Relaxed structures from a DFT study of these cases:
- W on Zn's site with added H near the interface of amorphous Al2O3 on amorphous InGaZn4O7
- W on Zn's site near the interface of amorphous Al2O3 on amorphous InGaZn4O7

They can include metastable forms and reference structures, such as a clean host or a free molecule. Learned potentials proposed many of the starting structures, and made any amorphous part.

A periodic cell (Al52Ga11HIn11O155WZn43, charge +1), relaxed in HSE06:
274
Lattice="11 0 0 0 11 0 0 0 25.5228" pbc="T T T"
Al 3.627 1.359 0.016
Zn 3.57 4.412 0.029
Zn 0.554 1.35 0.172
O 5.518 3.91 0.162
O 8.562 7.77 0.173
Al 10.704 4.595 0.345
Zn 2.241 7.006 0.393
Zn 10.521 7.913 0.395
Zn 5.098 8.644 0.373
Ga 6.663 0.514 0.471
O 7.014 9.746 0.573
In 7.577 5.841 0.657
O 3.216 8.868 0.776
Zn 8.604 2.33 1.399
O 2.998 5.617 1.425
O 6.013 7.206 1.442
O 3.94 1.867 1.676
O 10.415 1.575 1.806
O 6.867 1.378 2.074
O 7.729 4.009 2.05
O 10.856 4.491 2.136
O 0.882 7.605 2.076
In 7.739 8.467 2.104
In 5.668 3.195 2.225
Zn 4.463 6.501 2.387
Zn 1.373 5.702 2.571
O 8.686 6.616 2.556
Zn 2.365 8.925 2.597
Zn 10.682 10.906 2.755
O 9.506 9.374 2.939
Ga 3.025 0.967 3.02
O 1.639 10.694 3.012
Zn 0.311 2.788 3.149
O 4.8 4.843 3.353
Zn 10.445 7.679 3.462
In 8.91 4.83 3.612
O 3.771 7.9 3.602
O 6.938 9.589 3.642
Zn 6.253 0.561 3.749
O 2.151 2.447 3.778
O 4.344 10.957 3.787
O 5.456 2.44 4.25
Zn 5.266 8.894 4.415
O 1.929 5.469 4.463
Ga 8.626 10.036 4.588
O 10.142 3.373 4.682
In 3.362 3.847 4.715
O 10.234 0.175 4.753
Zn 5.729 5.669 4.829
O 0.853 8.358 4.809
O 9.877 6.306 5.028
Zn 2.553 7.341 5.04
Zn 0.969 10.306 5.135
O 7.647 0.49 5.334
O 7.537 4.957 5.25
O 6.283 7.322 5.551
Zn 4.214 0.429 5.675
In 0.319 4.834 5.716
O 8.832 8.646 5.791
Zn 9.368 1.623 5.872
In 6.449 3.054 5.944
Ga 8.062 6.852 5.894
O 4.78 4.444 6.137
O 5.091 9.742 6.146
O 2.361 0.211 6.152
In 10.666 7.931 6.53
O 1.76 3.555 6.555
O 3.193 7.774 6.802
Zn 1.413 1.64 6.941
Zn 6.607 10.784 6.858
O 5.35 1.46 6.985
O 8.049 2.569 7.148
Zn 5.238 8.156 7.228
O 0.442 6.163 7.385
O 0.646 9.486 7.382
Zn 2.65 9.598 7.433
O 10.57 1.514 7.515
O 8.624 6.891 7.729
Zn 4.669 5.151 7.928
Zn 2.235 6.79 8.152
Ga 1.944 3.804 8.449
O 6.664 9.669 8.428
Zn 4.146 1.141 8.496
O 5.598 6.769 8.52
Zn 10.887 10.832 8.509
Zn 9.665 2.885 8.578
O 2.445 2.045 8.725
Zn 6.922 2.231 8.719
O 6.043 4.047 8.845
O 3.019 5.156 8.806
Zn 7.34 5.724 8.917
O 3.767 10.27 8.886
Zn 10.221 5.687 8.953
In 8.182 8.504 9.109
O 0.362 3.946 9.379
O 8.729 4.455 9.38
O 9.411 10.078 9.611
H 5.955 4.125 9.813
O 2.329 7.705 9.8
O 5.589 1.331 9.862
O 8.492 2.004 10.058
Zn 5.65 10.224 10.096
O 1.048 10.903 10.065
O 10.475 7.013 10.323
Zn 5.339 7.209 10.399
O 7.465 7.107 10.463
In 2.749 9.574 10.62
Ga 8.555 0.33 10.794
In 1.946 1.647 10.798
O 3.513 3.125 11.139
Ga 1.147 7.164 11.064
Ga 8.362 3.566 11.182
O 4.691 8.854 11.246
Zn 10.735 9.819 11.229
Ga 5.191 2.413 11.287
Zn 0.332 4.406 11.358
O 7.147 10.393 11.364
O 6.524 3.77 11.481
Zn 8.989 6.946 11.726
O 2.977 0.205 11.913
O 9.501 4.865 11.878
O 4.92 6.137 12.023
O 1.171 8.758 11.979
O 9.861 0.332 12.065
O 0.712 2.664 12.107
O 1.639 5.714 12.132
Zn 3.508 4.767 12.185
O 9.386 8.665 12.618
O 5.277 1.358 12.837
Zn 6.513 5.371 12.773
Ga 10.295 1.827 13.034
O 8.573 2.492 12.956
Zn 4.718 7.883 13.01
Zn 7.735 9.595 13.002
Al 3.851 0.393 13.354
Zn 0.039 8.673 13.637
O 8.015 6.274 13.661
Zn 9.647 5.246 13.819
O 2.986 7.512 13.906
Al 1.891 6.088 14.043
O 2.816 4.495 14.143
O 6.416 8.473 14.117
Zn 1.621 2.816 14.152
W 5.038 2.83 14.224
O 0.168 6.795 14.208
O 3.384 1.765 14.335
Ga 7.353 1.956 14.287
O 0.352 1.259 14.365
O 5.971 4.428 14.434
O 4.202 9.976 14.385
O 10.756 3.9 14.458
O 7.294 10.844 14.646
O 1.286 9.657 14.839
Al 7.629 7.413 14.989
Al 2.859 8.87 14.998
Al 5.821 9.892 15.277
Al 0.44 0.044 15.567
O 1.686 5.918 15.919
O 9.11 7.893 15.869
O 8.213 1.861 15.954
Al 0.127 6.825 16.01
O 9.809 10.429 16.004
Al 8.233 0.153 16.146
O 4.547 3.281 16.142
Al 2.998 4.517 16.112
Al 5.942 5.012 16.145
O 4.333 5.783 16.078
Al 10.945 3.991 16.175
O 1.622 3.279 16.258
O 6.814 6.55 16.259
O 5.385 0.222 16.588
O 10.112 5.555 16.646
O 3.2 8.382 16.637
O 6.405 8.995 16.709
O 7.452 4.268 16.952
Al 9.811 8.994 17.03
O 0.984 0.599 17.057
O 0.398 8.228 17.093
Al 4.917 1.836 17.151
O 10.02 3.102 17.317
Al 1.695 2.051 17.544
Al 8.127 2.676 17.542
Al 3.585 6.523 17.517
Al 8.63 5.415 17.622
Al 6.472 7.541 17.832
O 7.778 10.935 17.833
O 3.094 4.774 17.938
Al 1.962 8.668 17.885
O 3.36 1.573 17.96
Al 6.105 10.286 18.022
O 6.252 2.433 18.196
O 5.11 6.562 18.474
O 7.826 6.654 18.601
O 2.472 7.223 18.684
O 9.566 9.449 18.718
O 2.268 10.071 18.86
O 8.916 1.909 19.03
O 1.192 2.964 18.964
Al 10.297 3.129 19.13
O 5.968 8.851 19.093
O 9.167 4.588 19.166
O 5.141 0.197 19.348
Al 8.999 0.157 19.278
Al 3.374 0.384 19.275
Al 2.557 4.214 19.503
Al 5.801 3.128 19.74
O 4.004 3.144 20.112
O 6.497 4.723 20.097
O 1.168 5.317 20.084
Al 5.233 5.949 20.125
Al 10.058 8.519 20.11
Al 8.2 5.663 20.203
O 0.782 8.437 20.172
O 10.717 0.273 20.295
Al 2.057 6.977 20.374
Al 1.225 10.174 20.445
O 9.378 7.015 20.508
Al 5.06 8.663 20.601
O 7.806 10.845 20.588
O 3.603 5.603 20.655
O 2.484 0.45 20.809
Al 6.154 0.375 20.9
O 10.582 3.053 20.957
O 3.342 8.352 21.01
O 5.957 2.102 21.166
O 5.889 7.187 21.215
Al 0.611 4.39 21.442
Al 10.782 1.453 21.686
O 9.563 9.211 21.679
O 5.327 10.013 21.668
Al 4.297 2.656 21.853
O 2.224 3.782 22.05
O 8.39 5.584 22.064
O 1.859 6.651 22.16
Al 9.056 7.32 22.226
Al 8.447 10.512 22.251
O 0.984 10.1 22.383
O 9.27 1.159 22.54
Al 3.31 5.35 22.524
Al 2.381 0.347 22.599
O 3.996 1.17 22.774
O 4.743 4.106 22.822
Al 3.006 8.083 22.773
O 1.097 1.643 22.946
O 6.865 0.346 22.993
O 10.81 4.832 22.974
O 7.655 7.965 23.019
Al 6 7.24 23.102
O 4.239 6.839 23.179
O 10.464 7.514 23.305
O 7.577 3.41 23.405
Al 8.983 4.604 23.359
Al 10.645 9.333 23.382
Al 5.086 10.582 23.388
Al 7.919 1.692 23.538
O 3.286 9.863 23.493
Al 0.847 6.369 23.671
Al 1.667 3.286 23.774
O 8.989 9.971 23.915
Al 6.062 4.241 24.006
O 2.296 5.107 24.093
O 5.772 8.884 24.096
O 6.556 5.901 24.229
O 1.96 7.885 24.233
Al 7.717 8.913 24.558
O 3.042 2.755 24.746
Al 2.135 9.591 25.001
O 5.061 0.426 25.074
O 0.419 3.184 25.106
O 9.091 4.75 25.14
O 0.316 9.555 25.094
O 8.031 1.497 25.257
O 0.36 6.158 25.43
O 2.18 0.342 25.476

A periodic cell (Al52Ga11HIn11O155WZn43, charge +1, net moment 2 μB), relaxed in HSE06:
274
Lattice="11 0 0 0 11 0 0 0 25.5228" pbc="T T T"
Al 3.632 1.356 0.016
Zn 3.571 4.406 0.033
Zn 0.558 1.344 0.176
O 5.518 3.9 0.165
O 8.572 7.772 0.176
Al 10.709 4.591 0.347
Zn 2.249 7.003 0.393
Zn 10.529 7.912 0.402
Zn 5.104 8.646 0.371
Ga 6.669 0.515 0.472
O 7.022 9.746 0.57
In 7.587 5.843 0.659
O 3.222 8.865 0.778
Zn 8.611 2.329 1.403
O 3.003 5.615 1.427
O 6.019 7.208 1.44
O 3.944 1.864 1.677
O 10.421 1.573 1.81
O 6.871 1.377 2.077
O 7.736 4.007 2.053
O 10.861 4.489 2.138
O 0.886 7.604 2.079
In 7.744 8.468 2.103
In 5.675 3.193 2.225
Zn 4.469 6.503 2.384
Zn 1.377 5.701 2.571
O 8.689 6.615 2.557
Zn 2.369 8.924 2.6
Zn 10.69 10.904 2.76
O 9.512 9.374 2.94
Ga 3.03 0.965 3.022
O 1.646 10.693 3.017
Zn 0.318 2.787 3.15
O 4.812 4.845 3.35
Zn 10.452 7.68 3.467
In 8.916 4.83 3.614
O 3.776 7.898 3.603
O 6.942 9.588 3.64
Zn 6.26 0.561 3.751
O 2.156 2.446 3.78
O 4.35 10.958 3.791
O 5.454 2.442 4.257
Zn 5.267 8.901 4.414
O 1.936 5.466 4.463
Ga 8.63 10.036 4.588
O 10.15 3.374 4.684
In 3.374 3.846 4.705
O 10.238 0.176 4.755
Zn 5.734 5.676 4.829
O 0.863 8.361 4.811
O 9.886 6.305 5.027
Zn 2.559 7.339 5.041
Zn 0.973 10.311 5.149
O 7.648 0.484 5.335
O 7.542 4.96 5.251
O 6.292 7.328 5.55
Zn 4.225 0.441 5.678
In 0.327 4.833 5.717
O 8.842 8.646 5.788
Zn 9.376 1.623 5.868
In 6.451 3.064 5.948
Ga 8.07 6.854 5.892
O 4.779 4.452 6.133
O 5.087 9.745 6.148
O 2.372 0.224 6.16
In 10.675 7.933 6.532
O 1.768 3.558 6.568
O 3.199 7.767 6.806
Zn 6.612 10.777 6.86
O 5.361 1.463 6.999
Zn 1.425 1.646 6.958
O 8.058 2.564 7.138
Zn 5.252 8.157 7.227
O 0.453 6.165 7.384
O 0.653 9.497 7.373
Zn 2.663 9.597 7.422
O 10.581 1.521 7.514
O 8.633 6.895 7.727
Zn 4.661 5.148 7.927
Zn 2.246 6.783 8.158
O 6.663 9.654 8.426
Zn 4.148 1.146 8.507
Ga 1.937 3.816 8.456
O 5.596 6.764 8.514
Zn 10.891 10.837 8.508
Zn 9.661 2.89 8.565
Zn 6.914 2.221 8.702
O 2.46 2.068 8.767
O 6.045 4.038 8.809
O 3.026 5.151 8.842
Zn 7.331 5.728 8.906
Zn 10.214 5.702 8.946
O 3.767 10.272 8.884
In 8.192 8.502 9.118
O 0.352 3.961 9.373
O 8.727 4.462 9.357
O 9.404 10.093 9.599
H 5.975 4.107 9.783
O 2.299 7.7 9.802
O 5.592 1.33 9.873
O 8.483 2.012 10.049
Zn 5.636 10.214 10.095
O 1.041 10.916 10.068
O 10.441 7.029 10.32
Zn 5.35 7.225 10.391
O 7.46 7.106 10.461
In 2.736 9.569 10.608
Ga 8.53 0.334 10.776
In 1.956 1.65 10.827
Ga 8.356 3.59 11.146
Ga 1.109 7.176 11.066
O 4.674 8.851 11.247
Zn 10.723 9.849 11.233
Ga 5.247 2.398 11.317
O 3.553 3.108 11.273
O 6.524 3.801 11.409
Zn 0.31 4.395 11.351
O 7.13 10.393 11.357
Zn 8.969 6.957 11.751
O 2.971 0.184 11.905
O 9.491 4.866 11.867
O 4.905 6.155 11.995
O 1.157 8.771 11.97
O 9.818 0.35 12.062
O 0.679 2.656 12.099
Zn 3.469 4.85 12.107
O 1.61 5.71 12.124
O 9.373 8.691 12.608
Zn 6.489 5.358 12.761
O 5.239 1.34 12.876
Ga 10.249 1.835 13.037
O 8.537 2.541 12.989
Zn 4.69 7.874 13.017
Zn 7.727 9.621 13.011
Al 3.799 0.367 13.374
Zn 0.03 8.704 13.625
O 8.015 6.269 13.652
Zn 9.592 5.176 13.822
O 2.951 7.467 13.928
Al 1.836 6.041 14.039
O 2.855 4.476 14.135
O 6.409 8.465 14.115
Zn 1.594 2.791 14.155
W 4.937 2.824 14.226
O 0.155 6.833 14.18
Ga 7.312 2.03 14.329
O 0.295 1.259 14.365
O 3.283 1.7 14.366
O 5.874 4.504 14.376
O 4.186 9.943 14.391
O 10.822 3.951 14.456
O 7.279 10.844 14.653
O 1.286 9.669 14.828
Al 7.614 7.4 14.984
Al 2.837 8.842 15.001
Al 5.814 9.887 15.272
Al 0.438 0.052 15.565
O 1.518 5.772 15.906
O 9.102 7.916 15.852
O 8.236 1.873 15.954
Al 0.021 6.869 15.962
O 9.808 10.44 16.004
Al 8.232 0.166 16.135
Al 2.994 4.519 16.121
Al 5.911 4.982 16.107
O 4.294 5.798 16.088
O 1.687 3.243 16.244
O 4.703 3.298 16.184
Al 0.066 4.131 16.179
O 6.811 6.531 16.267
O 5.406 0.246 16.581
O 10.03 5.601 16.61
O 3.164 8.342 16.639
O 6.35 8.977 16.71
O 7.447 4.255 16.915
Al 9.799 9.014 17.031
O 0.998 0.577 17.061
O 0.38 8.228 17.078
Al 4.965 1.839 17.221
O 10.114 3.17 17.282
Al 1.707 2.035 17.533
Al 8.199 2.716 17.523
Al 8.578 5.432 17.593
Al 3.598 6.524 17.552
Al 6.459 7.537 17.838
O 7.787 10.9 17.819
O 3.091 4.775 17.941
Al 1.937 8.654 17.89
O 3.377 1.573 17.965
Al 6.108 10.278 18.014
O 6.309 2.425 18.247
O 5.108 6.564 18.501
O 7.812 6.66 18.613
O 2.458 7.213 18.692
O 9.577 9.444 18.724
O 2.273 10.057 18.861
O 8.996 1.89 18.957
O 1.227 2.95 18.966
Al 10.34 3.146 19.095
O 9.134 4.564 19.13
O 5.975 8.854 19.103
O 5.146 0.201 19.334
Al 9.017 0.151 19.261
Al 3.374 0.374 19.271
Al 2.569 4.201 19.509
Al 5.829 3.135 19.767
O 4.025 3.148 20.117
O 6.507 4.731 20.121
O 1.173 5.305 20.084
Al 10.063 8.507 20.11
Al 8.21 5.652 20.197
Al 5.24 5.95 20.15
O 0.787 8.429 20.173
O 10.728 0.263 20.302
Al 2.058 6.968 20.382
O 9.396 6.996 20.505
Al 1.232 10.165 20.45
Al 5.064 8.663 20.607
O 7.821 10.869 20.578
O 3.607 5.601 20.664
O 2.495 0.44 20.81
Al 6.162 0.376 20.883
O 10.587 3.057 20.935
O 3.346 8.347 21.015
O 5.964 2.097 21.186
O 5.892 7.194 21.23
Al 0.617 4.383 21.445
Al 10.785 1.459 21.674
O 9.557 9.2 21.673
O 5.332 10.023 21.661
Al 4.299 2.653 21.86
O 2.231 3.776 22.052
O 8.399 5.576 22.062
O 1.862 6.644 22.165
Al 9.061 7.312 22.223
Al 8.459 10.518 22.244
O 0.994 10.085 22.387
O 9.276 1.166 22.537
Al 3.314 5.346 22.532
Al 2.384 0.341 22.6
O 3.996 1.168 22.781
O 4.746 4.104 22.829
Al 3.011 8.08 22.777
O 1.098 1.639 22.938
O 6.878 0.336 23
O 10.816 4.819 22.977
O 7.664 7.952 23.03
Al 6.004 7.238 23.112
O 4.241 6.835 23.188
O 10.469 7.508 23.302
O 7.581 3.406 23.41
Al 8.987 4.599 23.361
Al 10.652 9.325 23.384
Al 5.095 10.584 23.386
Al 7.925 1.688 23.541
O 3.294 9.859 23.496
Al 0.85 6.363 23.675
Al 1.667 3.28 23.775
O 9.001 9.97 23.908
Al 6.066 4.236 24.012
O 2.297 5.102 24.096
O 5.779 8.884 24.093
O 6.559 5.896 24.237
O 1.963 7.881 24.235
Al 7.728 8.915 24.556
O 3.041 2.751 24.749
Al 2.141 9.587 25.003
O 5.068 0.425 25.075
O 0.42 3.178 25.108
O 9.097 4.748 25.142
O 0.322 9.551 25.097
O 8.04 1.495 25.261
O 0.365 6.155 25.433
O 2.185 0.338 25.476

A periodic cell (Al52Ga11In11O155Zn44), relaxed in r2SCAN:
273
Lattice="11 0 0 0 11 0 0 0 25.5228" pbc="T T T"
Al 3.612 1.36 0.046
Zn 3.549 4.408 0.044
Zn 0.551 1.347 0.202
O 5.503 3.905 0.176
O 8.56 7.764 0.179
Al 10.683 4.595 0.366
Zn 2.253 6.972 0.383
Zn 5.082 8.638 0.381
Ga 6.651 0.511 0.496
Zn 10.517 7.915 0.457
O 7.004 9.741 0.584
In 7.559 5.832 0.671
O 3.201 8.847 0.799
Zn 8.611 2.321 1.43
O 5.996 7.208 1.449
O 2.989 5.605 1.459
O 3.935 1.877 1.706
O 10.421 1.58 1.838
O 6.863 1.375 2.107
O 7.741 3.992 2.078
O 0.86 7.613 2.128
In 7.744 8.466 2.121
O 10.846 4.489 2.163
In 5.672 3.204 2.251
Zn 4.458 6.512 2.41
Zn 1.354 5.72 2.607
O 8.67 6.611 2.571
Zn 2.365 8.91 2.635
Zn 10.725 10.909 2.783
O 9.531 9.394 2.937
O 1.661 10.684 3.049
Ga 3.036 0.962 3.06
Zn 0.332 2.786 3.18
O 4.85 4.877 3.384
In 8.943 4.832 3.642
Zn 10.466 7.717 3.568
O 3.781 7.902 3.642
O 6.938 9.596 3.659
Zn 6.27 0.568 3.788
O 2.156 2.442 3.822
O 4.369 10.944 3.806
O 5.42 2.455 4.305
O 1.963 5.473 4.477
Zn 5.268 8.912 4.45
Ga 8.646 10.07 4.582
O 10.197 3.367 4.731
In 3.411 3.844 4.729
O 10.272 0.201 4.782
Zn 5.76 5.727 4.868
O 0.893 8.38 4.898
O 9.924 6.294 5.041
Zn 2.58 7.333 5.101
Zn 0.993 10.332 5.236
O 7.558 4.963 5.286
O 7.656 0.499 5.35
O 6.358 7.353 5.615
Zn 4.289 0.475 5.688
O 8.912 8.661 5.719
In 0.371 4.849 5.767
Zn 9.454 1.645 5.898
Ga 8.146 6.88 5.94
In 6.478 3.103 5.993
O 2.438 0.26 6.179
O 4.788 4.505 6.171
O 5.09 9.741 6.193
O 1.866 3.603 6.642
In 10.701 7.987 6.665
O 3.287 7.736 6.851
Zn 6.664 10.742 6.891
O 5.427 1.452 7.003
Zn 1.527 1.671 7.026
O 8.155 2.587 7.127
Zn 5.376 8.155 7.297
O 0.582 6.184 7.424
O 0.75 9.569 7.442
Zn 2.784 9.598 7.42
O 10.682 1.551 7.565
O 8.88 7.029 7.715
Zn 4.667 5.087 7.989
Zn 2.324 6.815 8.225
O 6.729 9.579 8.431
Zn 4.229 1.152 8.53
Ga 1.969 3.852 8.524
Zn 9.734 2.927 8.582
O 5.625 6.691 8.553
Zn 0.048 10.907 8.643
Zn 7.022 2.188 8.652
O 2.57 2.131 8.863
O 5.877 3.853 8.909
Zn 10.171 5.785 8.914
O 3.833 10.291 8.898
O 3.073 5.174 9.107
Zn 7.12 5.5 9.229
In 8.346 8.525 9.223
O 8.742 4.506 9.317
O 0.362 4.04 9.374
O 9.513 10.197 9.663
O 2.32 7.765 9.846
O 5.7 1.37 9.885
O 8.554 2.072 10.06
Zn 5.673 10.295 10.133
O 10.376 7.205 10.232
O 1.162 0.026 10.252
Zn 5.481 7.332 10.397
O 7.493 7.097 10.477
Ga 5.371 3.067 10.605
In 2.824 9.64 10.691
Ga 8.546 0.402 10.818
In 2.206 1.724 11.005
Ga 1.018 7.317 11.04
Ga 8.457 3.676 11.158
Zn 3.386 5.245 11.25
O 4.745 8.875 11.241
O 3.715 3.312 11.338
Zn 0.41 4.424 11.349
O 7.23 10.282 11.304
O 6.687 4.067 11.42
Zn 10.782 10.034 11.406
O 3.522 0.317 11.784
O 9.623 4.979 11.825
Zn 8.963 6.977 11.781
O 4.921 6.187 11.946
O 1.649 5.828 12.035
O 1.183 8.855 12.031
O 0.718 2.686 12.114
O 9.754 0.449 12.187
O 9.428 8.687 12.637
O 8.483 2.689 12.899
Zn 6.446 5.389 12.854
Zn 4.736 7.9 12.994
Zn 7.767 9.606 13.037
Ga 10.193 1.999 13.117
Al 4.164 0.586 13.394
O 5.629 1.618 13.379
O 8.037 6.296 13.622
Zn 0.026 8.624 13.701
Zn 9.685 5.32 13.795
O 3.006 7.572 13.867
Zn 4.363 3.212 13.981
Al 2.017 6.105 14.036
Ga 7.098 2.436 14.113
Zn 1.55 2.778 14.127
O 6.339 8.337 14.103
O 3.098 1.69 14.159
O 2.785 4.474 14.187
O 0.234 6.717 14.238
O 4.237 10.018 14.324
O 0.177 1.302 14.434
O 10.6 3.802 14.383
O 6.235 4.134 14.355
O 7.274 10.599 14.639
O 1.251 9.666 14.826
Al 2.872 8.965 14.934
Al 7.585 7.364 14.991
Al 5.794 9.799 15.252
Al 0.396 0.044 15.553
O 7.832 1.908 15.771
O 9.052 7.881 15.855
Al 8.166 0.205 15.989
Al 5.924 4.799 16.045
O 4.382 5.724 16.015
O 1.845 6.023 15.979
O 9.757 10.463 15.992
O 4.584 3.252 16.116
Al 10.786 3.817 16.112
Al 3.017 4.444 16.113
Al 0.212 6.738 16.061
O 1.522 3.292 16.248
O 6.875 6.39 16.256
O 5.336 0.18 16.552
O 10.111 5.457 16.59
O 3.195 8.444 16.58
O 6.327 8.901 16.701
O 7.401 4.174 16.994
Al 9.76 8.999 16.983
O 0.962 0.559 17.055
Al 4.853 1.807 17.086
O 0.355 8.214 17.075
O 9.88 2.897 17.238
Al 3.522 6.504 17.407
Al 1.645 2.035 17.517
Al 7.981 2.56 17.513
Al 8.534 5.416 17.526
O 7.743 0.003 17.73
Al 6.426 7.48 17.811
Al 1.947 8.679 17.825
O 3.308 1.567 17.943
O 3.089 4.74 17.92
Al 6.078 10.255 17.97
O 6.174 2.348 18.199
O 5.03 6.578 18.449
O 7.785 6.629 18.597
O 2.434 7.219 18.627
O 9.5 9.444 18.687
O 1.109 2.961 18.922
O 2.226 10.054 18.851
O 8.802 1.913 19.078
Al 10.209 3.098 19.09
O 9.176 4.597 19.084
O 6.002 8.842 19.095
Al 8.941 0.151 19.238
O 5.087 0.142 19.325
Al 3.33 0.371 19.25
Al 2.516 4.201 19.472
Al 5.746 3.107 19.713
O 3.947 3.121 20.11
O 6.46 4.699 20.063
O 1.145 5.313 20.07
Al 5.2 5.942 20.087
Al 10.015 8.51 20.077
Al 8.196 5.633 20.155
O 0.741 8.424 20.169
O 10.683 0.268 20.276
Al 2.033 6.979 20.337
Al 1.189 10.161 20.429
O 9.365 6.992 20.485
O 3.576 5.595 20.645
Al 5.049 8.656 20.577
O 7.763 10.827 20.567
O 2.454 0.441 20.801
Al 6.105 0.352 20.843
O 10.534 3.052 20.939
O 3.319 8.351 20.991
O 5.911 2.074 21.147
O 5.859 7.168 21.203
Al 0.571 4.384 21.424
Al 10.743 1.453 21.669
O 9.522 9.196 21.658
O 5.309 10.001 21.67
Al 4.266 2.64 21.848
O 8.368 5.558 22.038
O 2.183 3.78 22.057
O 1.834 6.653 22.151
Al 9.032 7.305 22.202
Al 8.409 10.501 22.236
O 0.958 10.078 22.38
O 9.237 1.148 22.532
Al 3.284 5.347 22.512
Al 2.351 0.334 22.592
O 3.964 1.162 22.785
O 4.714 4.092 22.822
Al 2.977 8.082 22.76
O 1.063 1.631 22.946
O 6.845 0.331 23.027
O 10.79 4.822 22.977
O 7.635 7.946 23.018
Al 5.975 7.229 23.091
O 4.211 6.837 23.175
O 10.436 7.502 23.296
O 7.551 3.393 23.413
Al 8.957 4.593 23.354
Al 10.618 9.32 23.386
Al 5.074 10.582 23.392
O 3.263 9.858 23.504
Al 7.904 1.675 23.56
Al 0.822 6.369 23.673
Al 1.637 3.278 23.778
O 8.97 9.961 23.907
Al 6.036 4.23 24.006
O 2.278 5.106 24.104
O 5.755 8.876 24.105
O 6.532 5.892 24.226
O 1.942 7.875 24.243
Al 7.702 8.902 24.56
O 3.014 2.749 24.764
Al 2.119 9.579 25.022
O 5.044 0.426 25.095
O 0.395 3.178 25.124
O 9.075 4.746 25.142
O 0.296 9.545 25.107
O 8.032 1.491 25.286
O 2.169 0.33 25.518
O 0.347 6.16 25.451
